| crystal | symmetry | system | method | remark | result |
|---|---|---|---|---|---|
| WZ AlN(0001) between Ti-terminated TiB$_2$(0001) plates with no voltage across them | - | film thickness 8 cation planes, AlB$_2$-structured TiB$_2$ strained in-plane to match the film, atomically sharp interfaces, single-domain state | RPBE on r2SCAN+rVV10 geometries | the same calculation in r2SCAN+rVV10 missed its lab check; includes any change in the interface's bonding | electron barrier with polarization pointing away from the electrode minus that with it pointing toward the electrode -1.87 eV |
| gas-phase dissociative electron attachment e⁻ + Hf(MeCp)2Me → Hf(MeCp)2 + CH3⁻ | - | - | ωB97M-V//ωB97X-D3(BJ) | not checked against measurements; a ground state's spin is unsure | thermodynamic energy threshold E$_{thr}$ at 0 K 3.32 eV |
| a-Al$_2$O$_3$/ZnO(11-20) heterostructure | - | Al atom (bonded to 5 O at 1.80 to 1.86 Å; 4.7 Å into the amorphous Al2O3 from the interface) in a stack | PBEsol ΔSCF on HSE06 geometries | atoms' shifts narrowly missed their lab check; one small model of the interface; the frozen core made Al's shifts 12% off in test molecules | Al 2p core-level shift with respect to the mean binding energy in the a-Al$_2$O$_3$ interior -0.35 eV; initial-state Al 2p core-level shift with respect to the average line position inside the a-Al$_2$O$_3$ -0.33 eV; screening contribution to the Al 2p binding energy shift relative to the average in the amorphous Al$_2$O$_3$ interior -0.02 eV |
| aqueous conversion of [Co(NH3)5(H2O)]²⁺ (octahedral, quartet) to [Co(NH3)5(H2O)]²⁺ (octahedral, doublet) | - | - | r2SCAN-D4/SMD//B3LYP-D4 with no outer waters | not checked against measurements | standard Gibbs free energy change at 25 °C 14.9 kJ mol⁻¹ |
| corundum (Al$_2$O$_3$) | - | P interstitial (P$_{i}$), defect charge +3, concentration 1e20 cm⁻³, carrier-phonon scattering not included | r2SCAN + T-matrix and Boltzmann transport | this method missed its lab check on dopants that give free carriers; the defect's scattering is probably a little low | defect contribution to the mean phonon scattering rate at 2 THz 1.7 ns⁻¹; defect contribution to the mean phonon scattering rate at 3 THz 9.6 ns⁻¹; defect contribution to the mean phonon scattering rate at 4 THz 41 ns⁻¹; defect contribution to the mean phonon scattering rate at 6 THz 390 ns⁻¹; defect contribution to the mean phonon scattering rate at 8 THz 330 ns⁻¹; defect contribution to the mean phonon scattering rate at 12 THz 280 ns⁻¹ |
| SiH2I2 adsorbed on AlN(0001), with NH2 on three in four of the top Al atoms and NH3 on the rest | - | coverage 1.00 per nm², intact | r2SCAN+rVV10 | the slab has an unscreened polarization field | slab deformation energy 0.00 eV; E$_{def}$(adsorbate) 0.00 eV; adsorbate-surface interaction energy relative to the deformed fragments -0.43 eV; adsorption energy contribution from nonlocal vdW correlation -0.30 eV; ΔZPE_ads 0.01 eV; largest harmonic wavenumber of the adsorbed species 2256 cm⁻¹ |
| rhombohedral perovskite LaAlO$_3$ | - | Na interstitial (Na$_{i}$), most stable configuration on the diffusion path | HSE06 | rough, as the host's stress is far from linear; not checked against measurements | defect relaxation volume in charge state +1 at E$_F$ = E$_{VBM}$ 15.9 Å3; relaxation volume (charge state +1, electron reservoir at the CBM) 14.4 Å3 |
| clean Si(100)-p(2×2) surface with asymmetric dimers | - | surface Si atom (bonded to 3 Si, and to Ti of the adsorbate; 0.1 Å below the adsorbate-free surface's top heavy atom; one of 2 alike) beside intact adsorbed Ti(OMe)4, adsorbed at an areal density of 0.85/nm² | HSE06 ΔSCF on r2SCAN+rVV10 geometries | its lab check passed, but had no case like this | Si 2p3/2 XPS binding energy referred to the vacuum level of the surface before adsorption and calibrated to a single measured peak 103.70 eV; silicon 2p3/2 core-electron binding energy shift (ΔCEBE) from the same level in the substrate -0.59 eV |
| Ta | Im-3m | [1-10]-oriented step edge on the (110) face, no reconstruction, monolayer-high, from the (9 9 -2) vicinal surface with 14.8 Å wide terraces | LDA on rescaled PBEsol geometries | the same calculation in r2SCAN+rVV10 missed its lab check | formation energy per step-edge period 925 meV; step line energy 200.6 meV/Å |
| gas-phase electron–SiH$_2$Br$_2$ collision process yielding the SiH$_2$Br⁺ fragment ion, a neutral Br atom and 2 free electrons | - | - | B2GP-PLYP-D3(BJ)//ωB97X-D3(BJ) | not checked against measurements | thermodynamic energy threshold E$_{thr}$ at 0 K 11.61 eV |
| RuSb | Pnma | r2SCAN structure, axes b < a < c | GGA-PBEsol | - | specific Sharvin conductance, (001) plane 0.558 ×10¹⁵ S/m²; specific Sharvin conductance, (100) plane 0.524 ×10¹⁵ S/m²; specific Sharvin conductance, (010) plane 0.709 ×10¹⁵ S/m²; specific Sharvin conductance, (110) plane 0.686 ×10¹⁵ S/m²; specific Sharvin conductance, (101) plane 0.509 ×10¹⁵ S/m²; specific Sharvin conductance, (011) plane 0.713 ×10¹⁵ S/m² |
| pair of neutral Sc and Ni atoms in vacuum | - | lowest electronic state obtained, classical binary collision, repulsive part of the potential only, scandium on nickel at rest, incident energy in the lab frame | scalar-relativistic r2SCAN | not checked against measurements | elastic stopping cross section at 177 eV 257 eV Å²; elastic stopping cross section at 530 eV 477 eV Å²; elastic stopping cross section at 1766 eV 869 eV Å²; elastic stopping cross section at 5298 eV 1320 eV Å² |